{"formula": "NbCuO3(001) surface", "sg": "C2/m", "case": "atoms: as cut", "xc": "HSE06, as a correction to r²SCAN", "ionization energy I from DFT-HSE06 [eV]": 4.56, "electron affinity χ calculated with HSE06 [eV]": 2.35}
{"formula": "chalcopyrite GaCuTe2(110) surface", "xc": "HSE06, as a correction to r²SCAN+rVV10", "ionization energy I from DFT-HSE06 [eV]": 5.11, "EA (HSE06, most stable surface) [eV]": 3.54}
{"formula": "LiSi2N3(110) surface", "sg": "Cmc2_1", "xc": "HSE06, as a correction to r²SCAN", "ionization energy I from DFT-HSE06 [eV]": 6.32, "electron affinity χ calculated with HSE06 [eV]": -0.19}
{"formula": "tetragonal WBaO4(001) surface", "xc": "HSE06, as a correction to r²SCAN+rVV10", "ionization energy I from DFT-HSE06 [eV]": 8.09, "electron affinity χ calculated with HSE06 [eV]": 1.77}
{"formula": "Cd2SbBr(101) surface", "sg": "I-42d", "xc": "HSE06, as a correction to r²SCAN+rVV10", "remark": "from the mean of two faces 0.3 eV apart", "ionization energy I from DFT-HSE06 [eV]": 5.57, "EA (HSE06, most stable surface) [eV]": 4.30}
{"formula": "WNiO4(010) surface", "sg": "P2/c", "xc": "HSE06, as a correction to r²SCAN+U+rVV10", "ionization energy I from DFT-HSE06 [eV]": 7.53, "EA (HSE06, most stable surface) [eV]": 3.57}
{"formula": "HgLiPS4(100) surface", "sg": "I-4", "xc": "HSE06, as a correction to r²SCAN+rVV10", "ionization energy I from DFT-HSE06 [eV]": 6.71, "electron affinity χ calculated with HSE06 [eV]": 3.33}
{"formula": "InCdAgS3(010) surface", "sg": "Cm", "xc": "HSE06, as a correction to r²SCAN+rVV10", "ionization energy I from DFT-HSE06 [eV]": 6.07, "EA (HSE06, most stable surface) [eV]": 4.75}
{"formula": "Ba2HoSbO6", "sg": "Fm-3m", "case": "(100) surface", "xc": "HSE06, as a correction to r²SCAN+rVV10", "remark": "4f levels left out", "ionization energy I from DFT-HSE06 [eV]": 5.70, "electron affinity χ calculated with HSE06 [eV]": -0.03}
{"formula": "Ti2Y2O5S2(001) surface", "sg": "I4/mmm", "xc": "HSE06, as a correction to r²SCAN+rVV10", "ionization energy I from DFT-HSE06 [eV]": 6.89, "EA (HSE06, most stable surface) [eV]": 4.92}
{"formula": "Nb2BiO6F(110) surface", "sg": "Imma", "xc": "HSE06, as a correction to r²SCAN+rVV10", "remark": "the crystal distorts in a learned potential", "ionization energy I from DFT-HSE06 [eV]": 8.09, "electron affinity χ calculated with HSE06 [eV]": 4.53}
{"formula": "ZrOTe", "sg": "P4/nmm", "case": "(001) surface", "xc": "HSE06, as a correction to r²SCAN+rVV10", "ionization energy I from DFT-HSE06 [eV]": 5.43, "EA (HSE06, most stable surface) [eV]": 4.26}
{"formula": "ordered Mg0.5Hg0.5Te(110) surface", "sg": "I-42d", "xc": "HSE06, as a correction to r²SCAN+rVV10", "ionization energy I from DFT-HSE06 [eV]": 5.82, "electron affinity χ calculated with HSE06 [eV]": 4.19}
{"formula": "WMn3O6(11-20) surface", "sg": "R-3", "xc": "HSE06, as a correction to r²SCAN+rVV10", "remark": "about 0.8 eV less on a face of like energy", "ionization energy I from DFT-HSE06 [eV]": 5.64, "EA (HSE06, most stable surface) [eV]": 2.95}
{"formula": "HgGa4Sb4Te", "sg": "Pmn21", "case": "(010) surface", "xc": "HSE06, as a correction to r²SCAN+rVV10", "ionization energy I from DFT-HSE06 [eV]": 4.76, "EA (HSE06, most stable surface) [eV]": 3.94}
{"formula": "ordered Cd0.5Zn0.5Te0.25Se0.75(11-1) surface", "sg": "C2", "xc": "HSE06, as a correction to r²SCAN+rVV10", "ionization energy I from DFT-HSE06 [eV]": 6.02, "EA (HSE06, most stable surface) [eV]": 4.17}
{"formula": "HfLaSbO6(0001) surface", "sg": "P312", "case": "atoms: as cut, against: SiC", "xc": "HSE06, as a correction to r²SCAN", "ionization energy I from DFT-HSE06 [eV]": 3.30, "electron affinity χ calculated with HSE06 [eV]": -1.96}
{"formula": "SnPb4TeS4(0001) surface", "sg": "R3m", "xc": "HSE06, as a correction to r²SCAN+rVV10", "remark": "about 0.3 eV less on a face of like energy", "ionization energy I from DFT-HSE06 [eV]": 4.37, "electron affinity χ calculated with HSE06 [eV]": 3.87}
{"formula": "CdOHF(010) surface", "sg": "Pmn2_1", "xc": "HSE06, as a correction to r²SCAN+rVV10", "ionization energy I from DFT-HSE06 [eV]": 8.02, "EA (HSE06, most stable surface) [eV]": 4.23}
{"formula": "ordered ZnTe0.75Se0.25(110) surface", "sg": "P-43m", "xc": "HSE06, as a correction to r²SCAN+rVV10", "ionization energy I from DFT-HSE06 [eV]": 5.71, "EA (HSE06, most stable surface) [eV]": 3.56}
{"formula": "Ga4CdP4S(11-20) surface", "sg": "R3m", "xc": "HSE06, as a correction to r²SCAN+rVV10", "ionization energy I from DFT-HSE06 [eV]": 5.76, "EA (HSE06, most stable surface) [eV]": 3.42}
{"formula": "BiCdS2Cl", "sg": "Pnma", "case": "(010) surface", "xc": "HSE06, as a correction to r²SCAN", "ionization energy I from DFT-HSE06 [eV]": 6.39, "electron affinity χ calculated with HSE06 [eV]": 3.61}
{"formula": "rock salt CrN(100) surface", "xc": "HSE06, as a correction to r²SCAN+rVV10", "remark": "the crystal distorts in a learned potential", "ionization energy I from DFT-HSE06 [eV]": 4.54, "EA (HSE06, most stable surface) [eV]": 3.07}
{"formula": "MgZrN2", "sg": "I41/amd", "case": "(100) surface", "xc": "HSE06, as a correction to r²SCAN", "ionization energy I from DFT-HSE06 [eV]": 4.64, "electron affinity χ calculated with HSE06 [eV]": 3.04}
{"formula": "wolframite-type WMgO4(010) surface", "case": "atoms: as cut, against: InP", "xc": "HSE06, as a correction to r²SCAN+U", "ionization energy I from DFT-HSE06 [eV]": 7.13, "electron affinity χ calculated with HSE06 [eV]": 2.27}
{"formula": "Dy2Te4SO14(001) surface", "sg": "P-1", "xc": "HSE06, as a correction to r²SCAN+rVV10", "remark": "4f levels left out", "ionization energy I from DFT-HSE06 [eV]": 8.25, "electron affinity χ calculated with HSE06 [eV]": 3.35}
{"formula": "Li2In2SiS6", "sg": "Cc", "case": "(010) surface, atoms: as cut, against: water", "xc": "HSE06, as a correction to r²SCAN+rVV10", "ionization energy I from DFT-HSE06 [eV]": 6.91, "electron affinity χ calculated with HSE06 [eV]": 3.67}
{"formula": "wurtzite InAs(10-10) surface", "sg": "P6_3mc", "xc": "HSE06, as a correction to r²SCAN+rVV10", "ionization energy I from DFT-HSE06 [eV]": 5.17, "EA (HSE06, most stable surface) [eV]": 4.52, "measured": "InAs (F-43m): ionisation energy 5.3 eV (photoemission threshold); InAs (zincblende, F-43m): electron affinity 4.9 eV (298 K)"}
{"formula": "spinel ZnFe2O4", "sg": "Fd-3m", "case": "(310) surface", "xc": "HSE06, as a correction to r²SCAN+rVV10", "ionization energy I from DFT-HSE06 [eV]": 7.02, "EA (HSE06, most stable surface) [eV]": 3.75}
{"formula": "MgHfO3", "sg": "R-3", "case": "(0001) surface", "xc": "HSE06, as a correction to r²SCAN+rVV10", "remark": "about 1.4 eV more on a face of like energy", "ionization energy I from DFT-HSE06 [eV]": 6.74, "EA (HSE06, most stable surface) [eV]": -0.02}
{"formula": "PtPS(100) surface", "sg": "Pbcn", "xc": "HSE06, as a correction to r²SCAN+rVV10", "ionization energy I from DFT-HSE06 [eV]": 6.10, "electron affinity χ calculated with HSE06 [eV]": 3.71}
{"formula": "Li2SrGeTe4", "sg": "I-42m", "case": "(100) surface", "xc": "HSE06, as a correction to r²SCAN+rVV10", "remark": "about 1.1 eV less on a face of like energy", "ionization energy I from DFT-HSE06 [eV]": 5.73, "electron affinity χ calculated with HSE06 [eV]": 5.14}